Computed values

| Formula | Symmetry | Case | Theory | Remark | Result |
|---|---|---|---|---|---|
| wurtzite gallium nitride | P63mc, hexagonal | F–Fe complex (F_i–Fe_Ga), charge -1, spin 5/2, about Cs symmetry, nucleus: Ga with 4 N at 1.91 to 1.95 Å, 3.2 Å from the atom with the most spin, mean of 2 alike | DD-PBE0 on HSE06 geometries | the isotropic part lacks core polarization | ⁶⁹Ga isotropic hyperfine coupling 4.36 MHz; anisotropic part (A∥ − a_iso)/2 of the ⁶⁹Ga hyperfine interaction 0.81 MHz |
| Mo-O bond-breaking step in wet etching of MoO3 (modeled by the MoO2(OH)-OMoO2OH cluster) by liquid water | - | hydrolytic cleavage in neat water with 2 additional explicit waters | ωB97M-V/C-PCM//B3LYP-D4 | this method missed its lab check; includes the metal's uptake of water; the metal may hold too few waters; forms with a further bridge, which can be much lower, were left out | Gibbs energy change ΔG for forming the prereaction complex from the separated reactants at 25 °C -27.4 kJ mol⁻¹; G(TS) − ΣG(isolated reactants) for Mo–O bond cleavage at 25 °C 9.0 kJ mol⁻¹; G(product complex) − G(separated reactants) at 25 °C 12.1 kJ mol⁻¹ |
| carbon | Fd-3m, cubic | oxygen replacing carbon at the Shockley partial of 30° character, Burgers vector 1/6⟨112⟩, line along ⟨110⟩, glide plane (111), core structure: glide set, with its core atoms paired along the line, one defect per 10.1 Å of line | dielectric-dependent r2SCAN hybrid on r2SCAN geometries | the same calculation in r2SCAN missed its lab check in Si | binding energy to the dislocation in charge state 0 (positive = attractive) 3.25 eV |
| non-crystalline HfO2 layer over a non-crystalline InGa3Zn2O8 underlayer | - | Hf atom (bonded to 1 F at 1.95 Å and 5 O at 1.98 to 2.40 Å; bonded to the added F; 0.6 Å into the amorphous HfO2 from the interface) at an O vacancy with added 2 F (charge 0; 1.4 Å into the amorphous InGa3Zn2O8 from the interface) in a stack | r2SCAN ΔSCF on HSE06 geometries | atoms' shifts narrowly missed their lab check; one small model of the interface; includes a wider rearrangement of the stack; the frozen core made Hf's shifts 21% too large in test molecules | ΔE_B(Hf 4f) relative to the same atom in the defect-free system -0.35 eV |
| Fe_4 cluster on the clean wurtzite ZnO(10-10) surface | - | without surface reaction | rev-vdW-DF2 | the same calculation in r2SCAN+rVV10 missed its lab check; the flat form isn't level | relative energy of the upright or heaped isomer with respect to the flat-lying isomer 0.01 eV |
| OH-terminated α-cristobalite SiO2(101) with 4.9 single Si-OH groups per nm² | - | band of the bend of OH bonded to Al and Si (one mode per cell) at the reacting site after the step Al-O-H* + HfCl4 → Al-O-HfCl3* + HCl (earlier: AlMe3 monomer binds at O-H and loses Me as CH4, then H2O replaces the grafted group's Me with OH, releasing CH4 (twice)), 1.6 nm² supercell | rev-vdW-DF2 | such values missed their lab check in r2SCAN+rVV10; the product may have lower forms | harmonic normal-mode frequency 1192 1/cm |
| clean hexagonal La2O3(0001) | - | band of the Si-O stretch of O bonded to three La and Si (mixed with the rock of CH3 bonded to Si; skeletal bend at La bonded to six O; the lower in wavenumber of 2 such; one mode per cell) at the reacting site after the step SiMe3(NMe2) → SiMe3* + NMe2*, 1.2 nm² supercell | DFT (PBEsol) | not checked against measurements; the product may have lower forms; rough, from few k-points | infrared intensity per cell, sum of the two in-plane polarizations 3.6 km/mol |
| amorphous InZnO_x (In/Zn = 1/2) | - | O atom (bonded to 4 Zn; 2.85 Å from the defect) at interstitial H (charge -1; as H on metal; nearest metals Zn at 1.9 Å, In at 1.9 Å, Zn at 1.9 Å, Zn at 3.2 Å and Zn at 3.2 Å) | HSE06 on r2SCAN geometries | such values missed their lab check; a learned potential made the glass; usually not the lowest form at this charge; includes a lasting rearrangement of the glass | ¹⁷O NMR quadrupolar coupling parameter C_Q -1.72 MHz |